Simulation summary

| Compound | Space group | Functional | Remark | Result |
|---|---|---|---|---|
| Na3FeCrV3O12 | Ia-3, #206 | r2SCAN | - | maximum atomic magnetic moment μ_max 3.90 Bohr magnetons; spontaneous magnetization 0.10 T; magnetic energy difference ΔE = E_other − EFM (lowest-energy other order) -13 meV per magnetic atom |
| Y2CoRu | Fm-3m, #225 | r2SCAN | - | maximum atomic magnetic moment μ_max 1.57 Bohr magnetons; spontaneous magnetization 0.00 T; absolute value of the spin polarization at EF 0.00 %; magnetic energy difference ΔE = E_other − EFM (lowest-energy other order) -64 meV per magnetic atom |
| CsV14S4 | P4/mmm, #123 | r2SCAN | the magnetic order is undecided | maximum atomic magnetic moment μ_max 0.93 Bohr magnetons; spontaneous magnetization 0.03 T; absolute value of the spin polarization at EF 22 % |
| Ni19FeO20 | C2/c, #15 | r2SCAN+U | - | maximum atomic magnetic moment μ_max 3.40 Bohr magnetons; spontaneous magnetization 0.06 T; magnetic energy difference ΔE = E_other − EFM (lowest-energy other order) -106 meV per magnetic atom |